1. cubic S2Ti (Fd-3m): HSE06 + SOC 300 K thermoelectric power (TEP) without doping -78 μV K⁻¹, 600 K thermoelectric power (TEP) without doping -51 μV K⁻¹, 900 K thermoelectric power (TEP) without doping -27 μV K⁻¹
2. KPSe5Ti (C2/m): HSE06 + SOC 900 K thermoelectric power (TEP) without doping -114 μV K⁻¹
3. CaS4Y2 (Pnma): r2SCAN + SOC 900 K thermoelectric power (TEP) without doping -489 μV K⁻¹
4. BiCaCuS3 (P21/m): HSE06 + SOC intrinsic thermopower along the most conductive direction at 900 K -24 μV K⁻¹
5. Ca3H2Pb (Cmcm): r2SCAN + SOC (remark: The undoped crystal's own electrons and holes change the coefficient by 10 μV/K or more up to 10¹⁸ per cm³ at 300 K, up to 10¹⁹ at 600 K and up to 10¹⁹ at 900 K, and the second set's often at heavier doping and lower temperature too. Those values hang on the gap, and on giving electrons and holes the same relaxation time. r2SCAN usually makes a gap too narrow. HSE06 gives these bands a gap of 0.26 eV) 600 K thermoelectric power (TEP) without doping -78 μV K⁻¹
6. quaternary Heusler AlCoFeTi: HSE06 + SOC 900 K thermoelectric power (TEP) without doping 208 μV K⁻¹
7. Ruddlesden–Popper Nd2O5S2Ti2: r2SCAN + SOC (remark: The undoped crystal's own electrons and holes change the coefficient by 10 μV/K or more up to 10¹⁸ per cm³ at 900 K, and the second set's often at heavier doping and lower temperature too. Those values hang on the gap, and on giving electrons and holes the same relaxation time. r2SCAN usually makes a gap too narrow. In the DFT code and without spin-orbit coupling, HSE06 gives these bands a gap of 2.03 eV) 600 K thermoelectric power (TEP) without doping 15 μV K⁻¹
8. Sb2Se2S (R-3m): HSE06 + SOC intrinsic c-axis thermopower at room temperature 59 μV K⁻¹